{"formula": "(100)-oriented tetragonal Pd₂Cu₂InSn surface", "sg": "I4mm", "case": "5.6 Å film", "xc": "vdW-DF2", "work function φ [eV]": 4.37}